[r²SCAN] orthorhombic Mn₁₀RhPd₃₃I₂ (Amm2, #38): formation energy from the elements = -0.32 eV atom⁻¹